Relaxed structures from a DFT study of interstitial O near the interface of amorphous HfO2 on amorphous In2O3

They can include metastable forms and reference structures, such as a clean host or a free molecule. Learned potentials proposed many of the starting structures, and made any amorphous part.

A periodic cell (Hf40In52O159, charge +1, net moment 1 μB), relaxed in r2SCAN:
251
Lattice="11 0 0 0 11 0 0 0 26.2338" pbc="T T T"
Hf 7.719 8.121 0.218
O 5.837 9.468 0.228
O 9.535 7.156 0.295
O 0.009 4.52 0.352
Hf 5.677 5.408 0.418
In 1.827 5.648 0.541
In 9.847 0.182 0.616
O 1.055 0.818 0.565
O 3.944 6.344 0.582
O 7.706 0.798 0.719
O 2.708 3.648 1.023
O 2.797 9.656 1.132
In 4.311 8.252 1.3
In 5.648 0.3 1.36
In 0.727 2.897 1.441
O 3.731 1.261 1.605
O 6.421 7.255 1.649
O 8.687 9.331 1.664
O 9.871 1.913 1.902
In 7.883 2.706 1.872
O 8.278 4.958 1.856
In 10.735 8.291 1.887
O 1.511 7.189 2.079
O 5.631 4.632 2.262
In 2.081 0.144 2.457
O 6.048 1.988 2.555
In 4.166 3.096 2.677
O 1.01 4.705 2.889
O 0.223 10.121 3.022
O 8.312 5.459 3.086
O 1.289 1.932 3.32
In 7.535 9.335 3.339
O 5.619 10.219 3.267
O 4.284 7.513 3.409
In 6.099 6.255 3.57
In 2.395 6.44 3.78
In 10.407 5.492 3.932
O 10.109 7.58 3.87
In 10.157 1.525 3.965
O 8.15 2.373 3.987
O 3.479 4.571 4.193
In 6.296 1.065 4.53
O 2.655 10.567 4.526
O 4.308 2.073 4.63
O 7.115 7.789 4.554
In 1.572 3.575 4.666
O 10.396 3.482 4.82
O 8.033 10.746 4.798
In 4.251 9.122 4.854
In 0.742 9.552 4.994
O 2.243 8.03 5.256
O 6.372 5.131 5.407
O 1.113 5.601 5.508
In 8.255 3.675 5.638
O 10.699 0.517 5.673
In 8.893 7.584 5.701
In 4.784 3.777 5.818
O 9.181 5.555 5.776
In 3.183 0.893 6.144
O 6.655 2.446 6.214
O 5.115 10.77 6.155
O 1.818 2.589 6.463
O 10.329 8.952 6.486
O 4.607 7.986 6.64
In 8.976 10.622 6.655
In 2.602 6.797 6.999
In 10.714 4.944 7.142
O 4.14 5.255 7.218
In 5.973 6.385 7.225
O 7.551 7.943 7.246
O 4.199 2.39 7.446
O 9.564 3.103 7.423
In 0.323 1.592 7.542
O 1.869 10.924 7.614
In 5.971 1.39 7.867
In 5.712 9.363 7.924
O 7.388 10.803 8.047
O 1.588 5.091 8.102
O 10.102 6.543 8.346
O 10.1 0.135 8.404
In 2.944 3.634 8.543
O 7.269 5.162 8.589
O 1.699 7.75 8.589
In 0.338 9.293 8.597
O 4.678 10.982 8.996
In 8.267 7.183 9.118
O 5.881 7.636 9.123
O 1.5 2.185 9.358
In 8.663 3.468 9.361
In 2.635 0.353 9.616
O 6.608 2.391 9.601
In 0.741 6.093 9.741
O 9.539 8.891 9.712
O 10.482 4.332 9.831
In 8.596 10.819 10.006
O 4.026 4.22 10.172
In 6.021 4.493 10.187
O 1.318 10 10.457
O 9.314 1.81 10.643
O 6.654 10.001 10.782
In 5.565 0.809 10.87
In 0.339 2.912 11.077
O 7.899 7.318 11.196
In 5.653 8.005 11.182
O 3.591 1.132 11.34
O 7.836 4.274 11.287
O 3.541 7.434 11.258
O 1.637 4.771 11.495
O 0.437 7.177 11.46
O 5.722 5.899 11.742
In 9.668 8.289 11.832
In 1.979 8.62 11.881
In 3.638 5.426 11.973
O 9.01 10.303 12.073
In 8.265 2.597 12.438
O 6.726 1.185 12.497
O 0.955 1.621 12.726
O 10.22 3.704 12.838
In 7.66 5.866 12.752
In 3.037 2.235 13.045
In 0.217 5.53 12.964
O 4.438 3.71 13.108
O 5.821 8.694 13.189
In 10.498 0.022 13.305
O 0.196 9.069 13.296
In 7.191 10.264 13.25
O 9.488 6.801 13.411
O 3.116 9.09 13.558
O 9.274 1.591 14.012
O 7.197 3.509 14.159
O 1.586 3.968 14.208
O 3.967 6.098 14.162
O 3.652 1.024 14.606
Hf 0.121 2.679 14.603
O 6.7 6.04 14.58
Hf 4.518 8.111 14.727
O 8.73 9.3 14.681
Hf 5.387 4.338 14.804
O 0.775 6.46 14.753
In 2.244 10.445 14.841
O 6.897 0.376 15.147
O 0.504 0.57 15.123
Hf 10.434 8.053 15.135
Hf 2.424 5.526 15.53
Hf 7.939 2.231 15.612
O 9.682 3.67 15.638
O 1.198 8.845 15.725
O 6.171 8.441 15.847
O 3.584 3.871 15.924
O 3.866 9.768 16.084
Hf 4.928 0.636 16.197
O 5.9 2.625 16.253
O 9.23 6.555 16.273
O 3.342 7.199 16.337
Hf 7.146 6.849 16.447
Hf 8.082 10.092 16.484
O 9.139 0.851 16.581
O 0.89 2.469 16.597
O 5.697 5.37 16.708
O 10.05 9.392 16.896
Hf 9.4 4.758 17.291
Hf 0.091 0.775 17.389
O 1.742 5.074 17.38
Hf 2.264 8.529 17.393
O 8.045 3.248 17.467
O 6.252 10.729 17.476
O 3.665 1.187 17.626
Hf 2.573 3.136 17.65
O 7.84 8.378 17.76
O 1.53 10.429 17.864
Hf 6.241 3.996 17.999
O 0.656 7.495 18.146
O 7.65 5.624 18.247
O 4.399 3.461 18.56
O 10.61 4.453 18.794
Hf 9.904 8.615 18.799
O 8.481 10.382 18.81
O 1.499 1.679 18.943
O 10.085 1.544 19.033
Hf 6.572 9.664 19.111
O 3.167 9.036 19.205
Hf 2.923 0.153 19.361
Hf 1.213 5.824 19.379
O 5.845 7.824 19.371
O 2.132 3.891 19.646
O 3.157 6.255 19.594
O 9.072 7.176 19.908
O 4.963 10.714 19.89
Hf 0.24 2.918 20.127
O 6.148 4.447 20.091
Hf 7.155 6.385 20.217
O 10.5 9.871 20.245
Hf 8.947 0.576 20.422
Hf 4.096 3.666 20.535
Hf 4.04 7.664 20.512
O 7.209 1.77 20.592
O 0.528 7.389 20.678
O 3.673 1.693 20.777
O 7.183 10.204 21.052
O 0.29 4.886 21.198
O 1.931 10.735 21.199
O 9.596 2.45 21.336
O 8.435 5.108 21.3
Hf 5.619 0.755 21.512
O 5.496 6.631 21.511
Hf 0.855 9.08 21.727
Hf 7.443 3.464 21.824
Hf 9.912 6.5 21.843
O 1.102 2.441 21.99
O 3.205 4.694 22.013
O 7.814 7.554 22.007
O 2.8 8.052 22.05
O 5.375 2.823 22.156
O 9.326 0.079 22.369
O 10.025 8.491 22.652
O 4.261 10.891 22.712
Hf 2.477 1.034 22.809
Hf 8.055 9.506 22.868
Hf 1.326 4.409 23.024
O 6.466 4.741 23.228
O 0.657 6.419 23.231
Hf 10.245 1.737 23.266
Hf 6.489 6.763 23.39
O 6.785 0.268 23.505
O 8.212 2.708 23.485
O 6.163 8.791 23.636
Hf 4.446 4.368 23.659
O 0.822 0.547 23.803
O 2.996 2.787 23.834
O 1.176 8.996 23.822
O 9.218 6.243 23.915
O 10.75 3.605 23.984
O 4.559 6.412 23.952
Hf 2.631 7.273 23.994
O 2.503 5.194 24.53
Hf 5.026 10.267 24.512
Hf 10.487 7.83 24.692
O 8.579 8.977 24.802
O 3.14 0.382 24.856
O 9.376 1.065 25.013
Hf 7.435 1.658 25.03
O 3.543 8.854 24.952
In 9.399 4.669 25.295
O 6.904 6.519 25.449
O 5.467 1.101 25.562
O 4.963 3.874 25.574
O 1.302 7.347 25.622
Hf 1.794 10.045 25.556
In 3.515 2.206 25.88
O 7.787 3.504 26.084
O 10.893 9.458 26.231

A periodic cell (Hf40In52O159, charge +2), relaxed in r2SCAN:
251
Lattice="11 0 0 0 11 0 0 0 26.2338" pbc="T T T"
O 10.895 9.425 0.017
Hf 7.728 8.127 0.222
O 5.836 9.482 0.218
O 0.012 4.462 0.265
O 9.531 7.146 0.302
Hf 5.643 5.426 0.439
In 9.795 0.138 0.573
O 1.039 0.757 0.574
In 1.831 5.611 0.564
O 3.921 6.387 0.607
O 7.683 0.811 0.681
O 2.671 3.62 1.028
O 2.754 9.567 1.179
In 5.664 0.319 1.349
In 0.682 2.787 1.383
In 4.369 8.279 1.354
O 3.716 1.231 1.598
O 8.71 9.375 1.633
O 6.425 7.312 1.685
In 7.889 2.737 1.838
O 8.201 4.917 1.841
O 9.837 1.828 1.894
In 10.743 8.297 1.918
O 1.353 6.959 2.246
O 5.54 4.713 2.293
In 2.1 0.101 2.488
O 6.025 2.054 2.482
In 4.133 3.128 2.648
O 0.721 4.475 2.753
O 8.221 5.391 3.122
O 0.324 10.005 3.136
O 1.255 1.866 3.329
O 5.725 10.259 3.25
In 7.637 9.341 3.36
O 4.292 7.599 3.489
In 6.134 6.315 3.584
In 10.312 5.522 3.837
O 9.832 7.582 3.765
In 10.082 1.48 3.965
O 8.105 2.401 3.953
In 2.433 6.561 3.967
O 3.365 4.623 4.174
In 6.32 1.139 4.473
O 2.776 10.565 4.536
O 4.299 2.178 4.573
In 1.492 3.581 4.593
O 7.02 7.909 4.66
O 8.188 10.829 4.721
O 10.33 3.459 4.793
In 4.461 9.209 4.946
In 0.894 9.673 5.163
O 0.953 5.612 5.303
O 6.354 5.204 5.402
O 2.31 8.064 5.474
In 8.254 3.716 5.606
O 10.756 0.551 5.684
In 8.881 7.618 5.721
In 4.755 3.861 5.779
O 9.157 5.59 5.784
O 5.212 10.971 6.047
In 3.226 0.985 6.092
O 6.648 2.542 6.174
O 1.817 2.672 6.435
O 10.363 8.952 6.489
In 9.029 10.643 6.629
O 4.731 8.158 6.81
In 10.764 5.003 7.069
O 4.199 5.351 7.219
In 6.056 6.414 7.217
In 2.832 7.009 7.246
O 4.213 2.469 7.403
O 9.631 3.123 7.394
O 7.618 7.95 7.353
In 0.346 1.623 7.524
O 1.895 10.946 7.515
In 5.971 1.382 7.751
O 1.645 5.203 8.029
O 7.456 10.858 7.994
O 10.188 6.578 8.343
In 5.908 9.321 8.269
O 10.157 0.114 8.404
In 2.931 3.671 8.497
O 7.352 5.105 8.564
In 0.295 9.246 8.63
O 1.771 7.819 8.788
O 4.655 0.005 8.886
In 8.336 7.072 9.169
O 5.897 7.405 9.195
O 1.527 2.195 9.335
In 8.687 3.423 9.313
In 2.624 0.332 9.541
O 6.614 2.351 9.536
O 10.501 4.32 9.799
In 0.771 6.059 9.758
O 9.532 8.856 9.751
In 8.634 10.801 9.976
O 4.035 4.216 10.139
In 6.037 4.478 10.134
O 6.611 9.867 10.409
O 1.291 10.04 10.472
O 9.344 1.774 10.629
In 5.597 0.734 10.745
In 0.347 2.915 11.066
O 7.847 4.208 11.244
O 7.919 7.237 11.237
In 5.694 7.882 11.232
O 3.63 1.018 11.28
O 3.566 7.394 11.307
O 1.639 4.756 11.48
O 0.44 7.161 11.477
O 5.744 5.792 11.793
In 1.983 8.613 11.84
In 9.659 8.26 11.866
In 3.644 5.369 11.968
O 8.943 10.267 12.073
O 6.738 1.047 12.392
In 8.239 2.526 12.393
O 0.987 1.64 12.715
O 10.205 3.699 12.815
In 7.714 5.738 12.772
In 3.102 2.104 12.958
In 0.236 5.521 12.986
O 4.377 3.669 13.124
In 10.505 0.034 13.241
O 5.794 8.737 13.156
O 0.163 9.079 13.301
O 9.497 6.768 13.444
In 7.206 10.237 13.363
O 3.065 9.075 13.562
O 9.264 1.574 13.983
O 7.166 3.464 14.094
O 1.499 4.06 14.248
O 3.992 6.082 14.186
O 3.664 0.995 14.596
Hf 0.11 2.686 14.589
O 6.754 5.988 14.59
O 0.805 6.536 14.746
Hf 4.48 8.111 14.723
O 8.69 9.268 14.723
Hf 5.364 4.332 14.798
In 2.223 10.447 14.85
O 0.491 0.574 15.095
Hf 10.407 8.04 15.142
O 6.896 0.394 15.162
Hf 2.415 5.532 15.542
Hf 7.936 2.251 15.6
O 9.655 3.669 15.621
O 6.134 8.416 15.82
O 1.165 8.861 15.76
O 3.564 3.868 15.922
O 3.846 9.773 16.091
Hf 4.915 0.64 16.209
O 5.894 2.641 16.236
O 9.242 6.556 16.288
O 3.317 7.228 16.327
Hf 7.14 6.848 16.434
Hf 8.087 10.119 16.518
O 9.143 0.871 16.572
O 0.882 2.475 16.586
O 5.675 5.38 16.7
O 10.059 9.402 16.908
Hf 9.392 4.756 17.294
Hf 0.091 0.787 17.387
O 1.736 5.087 17.39
Hf 2.275 8.54 17.432
O 8.029 3.253 17.46
O 6.242 10.722 17.473
O 3.66 1.198 17.628
Hf 2.563 3.145 17.654
O 7.829 8.384 17.745
O 1.537 10.438 17.861
Hf 6.226 4.008 17.993
O 7.641 5.629 18.238
O 0.662 7.511 18.172
O 4.388 3.47 18.561
O 10.604 4.457 18.797
Hf 9.913 8.614 18.817
O 8.475 10.385 18.8
O 1.496 1.687 18.939
O 10.084 1.544 19.027
Hf 6.562 9.664 19.12
O 3.171 9.043 19.228
Hf 2.922 0.163 19.377
Hf 1.207 5.829 19.396
O 5.838 7.828 19.384
O 3.15 6.267 19.606
O 2.126 3.898 19.653
O 9.07 7.175 19.906
O 4.963 10.726 19.889
Hf 0.236 2.922 20.128
O 6.141 4.453 20.087
Hf 7.15 6.387 20.219
O 10.495 9.872 20.255
Hf 8.939 0.581 20.418
Hf 4.089 3.671 20.54
Hf 4.037 7.662 20.544
O 7.201 1.772 20.588
O 0.523 7.396 20.701
O 3.664 1.698 20.78
O 7.183 10.203 21.046
O 0.287 4.894 21.207
O 1.927 10.733 21.201
O 9.592 2.451 21.324
O 8.428 5.113 21.302
Hf 5.618 0.757 21.52
O 5.497 6.626 21.525
Hf 7.433 3.467 21.815
Hf 0.851 9.085 21.755
Hf 9.901 6.507 21.851
O 1.099 2.448 21.992
O 3.202 4.694 22.025
O 7.811 7.559 22.002
O 2.791 8.043 22.078
O 5.37 2.826 22.157
O 9.315 0.08 22.359
O 10.023 8.494 22.668
O 4.249 10.89 22.712
Hf 2.469 1.032 22.816
Hf 8.052 9.506 22.869
Hf 1.319 4.409 23.033
O 6.465 4.734 23.244
Hf 10.239 1.732 23.253
O 0.628 6.409 23.273
Hf 6.503 6.756 23.404
O 6.774 0.265 23.484
O 8.212 2.704 23.462
O 6.166 8.786 23.638
Hf 4.445 4.367 23.671
O 0.806 0.53 23.776
O 2.993 2.781 23.845
O 9.168 6.258 23.91
O 1.171 8.971 23.857
O 10.734 3.606 23.98
O 4.565 6.407 23.968
Hf 2.634 7.263 24.029
O 2.501 5.188 24.544
Hf 5.017 10.258 24.509
Hf 10.487 7.816 24.711
O 8.584 8.987 24.812
O 3.118 0.363 24.867
O 9.365 1.062 24.992
Hf 7.419 1.66 25.005
O 3.545 8.848 24.965
In 9.347 4.672 25.261
O 5.449 1.108 25.532
O 6.885 6.533 25.476
O 4.939 3.891 25.603
Hf 1.802 10.01 25.589
O 1.307 7.33 25.678
In 3.52 2.191 25.878
O 7.769 3.499 26.033

A periodic cell (Hf40In52O159, charge +2), relaxed in r2SCAN:
251
Lattice="11 0 0 0 11 0 0 0 26.2338" pbc="T T T"
O 10.904 9.457 0
Hf 7.736 8.119 0.215
O 5.861 9.464 0.23
O 0.029 4.52 0.349
O 9.556 7.149 0.282
Hf 5.72 5.381 0.422
In 1.877 5.638 0.5
In 9.854 0.183 0.617
O 1.075 0.806 0.573
O 3.987 6.335 0.573
O 7.719 0.814 0.727
O 2.713 3.641 1.023
O 2.806 9.617 1.153
In 4.356 8.239 1.306
In 5.672 0.301 1.364
In 0.739 2.881 1.438
O 3.745 1.249 1.604
O 6.458 7.241 1.651
O 8.701 9.326 1.663
O 9.89 1.907 1.904
In 7.898 2.722 1.896
O 8.313 4.865 1.884
In 10.743 8.285 1.88
O 1.494 7.125 2.077
O 5.625 4.62 2.266
In 2.102 0.13 2.465
O 6.061 1.983 2.57
In 4.175 3.078 2.685
O 0.98 4.685 2.884
O 0.238 10.114 3.016
O 8.311 5.369 3.167
O 1.311 1.927 3.324
In 7.54 9.315 3.333
O 5.626 10.201 3.26
O 4.309 7.485 3.407
In 6.157 6.222 3.564
In 2.42 6.424 3.781
In 10.379 5.495 3.913
O 10.145 7.601 3.885
In 10.179 1.508 3.964
O 8.169 2.305 4.013
O 3.469 4.546 4.192
In 6.311 1.044 4.537
O 2.66 10.545 4.529
O 4.316 2.052 4.636
O 7.124 7.774 4.557
In 1.569 3.57 4.672
O 10.401 3.479 4.818
In 4.262 9.101 4.844
O 8.021 10.693 4.823
In 0.737 9.518 4.983
O 2.253 8.012 5.248
O 6.373 5.114 5.421
O 1.121 5.591 5.498
In 8.25 3.679 5.606
O 10.709 0.496 5.673
In 8.896 7.585 5.7
In 4.788 3.756 5.822
O 9.189 5.557 5.787
In 3.186 0.876 6.14
O 6.659 2.442 6.217
O 5.12 10.749 6.158
O 1.824 2.581 6.465
O 10.34 8.935 6.504
O 4.607 7.966 6.639
In 8.984 10.61 6.661
In 2.609 6.78 6.991
In 10.726 4.932 7.121
O 4.143 5.237 7.223
In 5.977 6.373 7.22
O 7.551 7.933 7.248
O 9.574 3.103 7.421
In 0.326 1.587 7.537
O 4.199 2.368 7.452
O 1.874 10.914 7.621
In 5.98 1.38 7.864
In 5.715 9.356 7.903
O 1.587 5.08 8.102
O 7.397 10.793 8.062
O 10.107 0.134 8.407
O 10.1 6.505 8.373
In 2.948 3.623 8.539
O 7.271 5.167 8.598
O 1.686 7.73 8.58
In 0.349 9.301 8.594
O 4.694 10.97 9.003
In 8.259 7.185 9.122
O 5.884 7.646 9.128
O 1.5 2.18 9.361
In 8.663 3.47 9.351
In 2.647 0.349 9.609
O 6.614 2.391 9.597
In 0.756 6.078 9.749
O 9.543 8.883 9.706
O 10.475 4.339 9.853
In 8.609 10.819 10.002
O 4.025 4.212 10.175
In 6.019 4.489 10.185
O 1.326 9.996 10.452
O 9.32 1.816 10.641
O 6.665 10.006 10.827
In 5.574 0.815 10.861
In 0.341 2.898 11.074
O 7.893 7.326 11.203
In 5.652 8.008 11.182
O 3.598 1.117 11.335
O 7.832 4.276 11.288
O 3.533 7.436 11.263
O 1.64 4.766 11.49
O 0.436 7.171 11.46
O 5.716 5.901 11.739
In 9.669 8.29 11.824
In 1.963 8.622 11.885
In 3.637 5.417 11.973
O 9.021 10.31 12.067
In 8.273 2.6 12.434
O 6.723 1.198 12.499
O 0.968 1.623 12.734
In 7.656 5.864 12.746
O 10.224 3.701 12.834
In 3.053 2.216 13.03
In 0.222 5.527 12.959
O 4.433 3.708 13.111
O 5.8 8.696 13.192
In 7.187 10.262 13.23
In 10.498 0.017 13.317
O 0.188 9.064 13.295
O 9.486 6.792 13.407
O 3.085 9.077 13.577
O 9.278 1.592 14.011
O 7.197 3.501 14.162
O 1.57 3.999 14.211
O 3.967 6.097 14.166
O 3.669 1.019 14.602
Hf 0.125 2.683 14.597
O 6.702 6.028 14.578
O 0.784 6.486 14.742
Hf 4.503 8.105 14.723
O 8.714 9.293 14.662
Hf 5.384 4.328 14.809
In 2.246 10.462 14.852
O 6.905 0.37 15.142
O 0.509 0.579 15.13
Hf 10.398 8.023 15.117
Hf 2.419 5.525 15.53
Hf 7.947 2.223 15.613
O 9.681 3.657 15.639
O 1.161 8.865 15.741
O 6.16 8.426 15.836
O 3.584 3.871 15.921
O 3.854 9.768 16.097
Hf 4.937 0.64 16.202
O 5.903 2.618 16.253
O 9.218 6.526 16.253
O 3.319 7.214 16.328
Hf 7.145 6.835 16.448
Hf 8.085 10.089 16.473
O 9.16 0.831 16.578
O 0.904 2.492 16.592
O 5.697 5.361 16.711
O 10.033 9.293 16.872
Hf 9.401 4.747 17.296
Hf 0.109 0.821 17.401
O 1.752 5.082 17.384
Hf 2.283 8.546 17.412
O 8.049 3.234 17.471
O 6.269 10.731 17.472
O 3.667 1.187 17.625
Hf 2.585 3.15 17.659
O 7.827 8.379 17.733
O 1.507 10.434 17.869
Hf 6.25 3.991 18.007
O 0.683 7.502 18.15
O 7.657 5.62 18.245
O 4.409 3.458 18.563
O 10.62 4.466 18.796
Hf 9.95 8.613 18.833
O 8.517 10.366 18.802
O 1.507 1.696 18.943
O 10.088 1.568 19.034
Hf 6.594 9.671 19.113
O 3.178 9.056 19.203
Hf 2.937 0.168 19.372
Hf 1.226 5.833 19.383
O 5.86 7.834 19.365
O 3.166 6.28 19.586
O 2.145 3.905 19.652
O 9.068 7.197 19.901
O 4.979 10.714 19.893
Hf 0.248 2.935 20.138
O 6.154 4.454 20.092
Hf 7.161 6.389 20.222
O 10.522 9.896 20.258
Hf 8.958 0.584 20.424
Hf 4.107 3.669 20.542
Hf 4.055 7.68 20.512
O 7.219 1.777 20.587
O 0.515 7.413 20.662
O 3.685 1.697 20.774
O 7.207 10.213 21.046
O 0.301 4.901 21.201
O 1.943 10.748 21.201
O 9.605 2.462 21.338
O 8.449 5.116 21.291
Hf 5.635 0.759 21.519
O 5.505 6.645 21.505
Hf 0.868 9.095 21.737
Hf 7.457 3.47 21.821
Hf 9.918 6.512 21.848
O 1.111 2.459 21.996
O 3.214 4.7 22.016
O 7.825 7.558 22.008
O 2.805 8.063 22.04
O 5.385 2.827 22.157
O 9.334 0.094 22.37
O 10.036 8.504 22.652
O 4.268 10.9 22.715
Hf 2.483 1.041 22.819
Hf 8.068 9.517 22.873
Hf 1.331 4.417 23.029
O 6.476 4.751 23.219
O 0.673 6.438 23.226
Hf 10.25 1.753 23.275
Hf 6.498 6.772 23.392
O 6.792 0.276 23.5
O 8.218 2.708 23.479
O 6.177 8.799 23.634
Hf 4.46 4.372 23.658
O 0.825 0.561 23.802
O 3.005 2.793 23.839
O 1.194 9.01 23.825
O 9.235 6.255 23.911
O 4.567 6.418 23.936
O 10.754 3.627 24.001
Hf 2.648 7.285 23.987
O 2.512 5.204 24.535
Hf 5.039 10.273 24.511
Hf 10.503 7.842 24.689
O 8.595 8.986 24.803
O 3.146 0.378 24.863
O 9.384 1.08 25.02
Hf 7.443 1.675 25.037
O 3.562 8.856 24.952
In 9.386 4.704 25.318
O 6.924 6.516 25.444
O 5.479 1.1 25.565
O 4.97 3.872 25.571
O 1.326 7.363 25.623
Hf 1.815 10.032 25.575
In 3.53 2.202 25.88
O 7.772 3.524 26.064

A periodic cell (Hf40In52O159, charge +1, net moment 1 μB), relaxed in r2SCAN:
251
Lattice="11 0 0 0 11 0 0 0 26.2338" pbc="T T T"
Hf 7.728 8.126 0.202
O 5.855 9.482 0.232
Hf 5.626 5.432 0.338
O 9.54 7.144 0.252
O 0.028 4.531 0.369
In 1.83 5.665 0.526
O 3.921 6.392 0.548
In 9.845 0.199 0.609
O 1.09 0.814 0.566
O 7.722 0.85 0.73
O 2.721 3.655 1.008
O 2.809 9.654 1.13
In 4.341 8.273 1.323
In 5.694 0.334 1.368
In 0.752 2.89 1.428
O 3.764 1.265 1.607
O 6.46 7.242 1.64
O 8.687 9.336 1.65
O 9.919 1.897 1.904
In 7.934 2.769 1.94
In 10.726 8.293 1.875
O 5.621 4.622 2.143
O 1.494 7.194 2.059
O 8.718 4.732 2.312
In 2.109 0.135 2.459
O 6.093 2.012 2.603
In 4.203 3.087 2.675
O 1.052 4.717 2.911
O 0.237 10.105 3.046
O 5.607 10.2 3.241
O 1.327 1.928 3.324
In 7.497 9.262 3.302
O 4.281 7.476 3.387
In 6.109 6.165 3.536
O 7.992 5.036 3.589
In 10.256 5.392 3.714
In 2.368 6.424 3.756
O 10.009 7.472 3.762
In 10.235 1.493 3.968
O 8.223 2.146 4.054
O 3.532 4.555 4.172
In 6.339 1.015 4.549
O 7.025 7.752 4.548
O 2.678 10.552 4.527
O 4.33 2.041 4.645
In 1.61 3.584 4.652
O 10.42 3.497 4.83
In 4.267 9.078 4.838
O 7.96 10.558 4.87
In 0.767 9.543 5.013
O 2.25 8.026 5.231
In 8.212 3.732 5.477
O 6.311 5.151 5.489
O 1.263 5.575 5.562
In 8.846 7.538 5.597
O 10.709 0.458 5.692
In 4.78 3.749 5.836
O 9.249 5.556 5.856
In 3.195 0.876 6.132
O 6.673 2.468 6.209
O 5.123 10.738 6.168
O 1.816 2.564 6.453
O 10.335 8.85 6.47
O 4.588 7.958 6.651
In 8.986 10.527 6.654
In 10.804 4.841 7.018
In 2.599 6.738 6.951
In 5.955 6.369 7.237
O 7.592 7.885 7.243
O 4.116 5.21 7.275
In 0.312 1.572 7.541
O 4.203 2.343 7.463
O 9.655 3.074 7.49
O 1.875 10.911 7.633
In 6.004 1.377 7.847
In 5.707 9.357 7.897
O 7.402 10.776 8.059
O 1.55 5.001 8.166
O 10.108 0.083 8.404
In 2.968 3.603 8.549
O 1.613 7.67 8.514
O 7.239 5.157 8.633
O 10.052 6.195 8.571
In 0.384 9.312 8.593
O 4.695 10.969 9.003
In 8.212 7.16 9.145
O 5.889 7.652 9.124
In 8.647 3.496 9.333
O 1.468 2.184 9.379
In 2.655 0.362 9.62
O 6.619 2.377 9.592
O 9.566 8.811 9.671
In 0.892 6.069 9.808
O 10.352 4.507 10.031
In 8.617 10.789 9.984
O 4.008 4.183 10.211
In 5.998 4.461 10.213
O 1.362 9.971 10.44
O 9.35 1.845 10.613
O 6.676 9.992 10.804
In 5.585 0.801 10.855
In 0.326 2.887 11.085
O 7.886 7.33 11.217
O 3.51 7.409 11.228
In 5.635 8.004 11.182
O 3.609 1.127 11.338
O 7.801 4.262 11.307
O 1.639 4.74 11.499
O 0.47 7.168 11.484
O 5.71 5.906 11.74
In 9.686 8.267 11.814
In 1.987 8.627 11.912
In 3.642 5.418 12.003
O 9.047 10.297 12.029
In 8.274 2.595 12.43
O 6.745 1.181 12.484
O 0.963 1.607 12.741
O 10.226 3.688 12.822
In 7.648 5.865 12.756
In 3.044 2.225 13.037
In 0.206 5.52 12.97
O 4.443 3.704 13.119
O 5.82 8.692 13.181
In 7.203 10.255 13.22
O 0.21 9.057 13.294
O 9.485 6.796 13.406
In 10.466 10.987 13.362
O 3.138 9.097 13.566
O 9.278 1.593 14.008
O 7.204 3.513 14.161
O 1.58 3.979 14.204
O 3.961 6.107 14.156
O 3.658 1.025 14.605
Hf 0.135 2.668 14.603
O 6.685 6.047 14.583
O 8.77 9.354 14.64
Hf 4.536 8.117 14.738
Hf 5.393 4.333 14.815
O 0.773 6.461 14.753
In 2.256 10.449 14.853
O 6.901 0.377 15.135
O 0.51 0.564 15.138
Hf 10.445 8.053 15.136
Hf 2.427 5.532 15.53
Hf 7.943 2.228 15.608
O 9.691 3.67 15.623
O 1.211 8.844 15.722
O 6.214 8.462 15.824
O 3.585 3.877 15.919
O 3.885 9.768 16.085
Hf 4.938 0.642 16.197
O 5.905 2.627 16.25
O 9.222 6.555 16.256
O 3.356 7.203 16.338
Hf 7.151 6.85 16.456
Hf 8.081 10.09 16.473
O 9.145 0.848 16.576
O 0.897 2.474 16.591
O 5.701 5.371 16.715
O 10.042 9.368 16.877
Hf 9.407 4.759 17.279
Hf 0.097 0.786 17.396
O 1.742 5.079 17.373
Hf 2.27 8.529 17.399
O 8.053 3.251 17.457
O 6.264 10.742 17.473
O 3.666 1.191 17.62
Hf 2.577 3.143 17.649
O 7.838 8.382 17.759
O 1.529 10.431 17.858
Hf 6.253 3.998 18.005
O 0.658 7.498 18.133
O 7.662 5.626 18.243
O 4.405 3.464 18.549
O 10.613 4.462 18.784
Hf 9.912 8.626 18.799
O 8.492 10.388 18.801
O 1.5 1.687 18.938
O 10.085 1.562 19.029
Hf 6.579 9.678 19.112
O 3.17 9.05 19.203
Hf 2.929 0.162 19.364
Hf 1.213 5.834 19.376
O 5.846 7.839 19.363
O 2.135 3.901 19.637
O 3.155 6.277 19.571
O 9.075 7.189 19.897
O 4.968 10.722 19.891
Hf 0.241 2.932 20.127
O 6.148 4.464 20.082
Hf 7.159 6.401 20.211
O 10.509 9.891 20.236
Hf 8.948 0.594 20.419
Hf 4.097 3.671 20.524
Hf 4.043 7.673 20.507
O 7.207 1.787 20.576
O 0.53 7.406 20.662
O 3.675 1.703 20.767
O 7.193 10.226 21.045
O 0.292 4.902 21.186
O 1.934 10.751 21.196
O 9.59 2.475 21.327
O 8.438 5.126 21.289
Hf 5.625 0.768 21.517
O 5.497 6.644 21.506
Hf 0.861 9.093 21.721
Hf 7.452 3.477 21.814
Hf 9.913 6.519 21.837
O 1.097 2.46 21.986
O 3.203 4.711 21.991
O 7.816 7.58 21.988
O 2.806 8.06 22.043
O 5.375 2.839 22.142
O 9.331 0.104 22.363
O 10.03 8.514 22.636
O 4.262 10.908 22.711
Hf 2.471 1.047 22.814
Hf 8.057 9.536 22.87
Hf 1.32 4.427 23.022
O 6.472 4.756 23.208
O 0.657 6.442 23.219
Hf 10.237 1.77 23.272
Hf 6.508 6.776 23.377
O 6.786 0.291 23.502
O 8.206 2.716 23.472
Hf 4.449 4.377 23.624
O 6.173 8.805 23.634
O 0.817 0.58 23.81
O 2.993 2.802 23.82
O 1.186 9.024 23.81
O 9.214 6.27 23.892
O 10.738 3.646 23.985
O 4.58 6.415 23.965
Hf 2.646 7.293 23.993
O 2.507 5.213 24.514
Hf 5.042 10.289 24.512
Hf 10.494 7.856 24.672
O 8.593 9.002 24.794
O 3.147 0.395 24.854
O 3.556 8.875 24.938
O 9.371 1.101 25.016
Hf 7.437 1.727 25.06
In 9.404 4.743 25.338
O 6.917 6.53 25.428
O 4.966 3.863 25.526
O 5.48 1.117 25.565
O 1.308 7.371 25.604
Hf 1.806 10.053 25.563
In 3.523 2.212 25.874
O 7.808 3.563 26.104
O 10.894 9.473 26.229
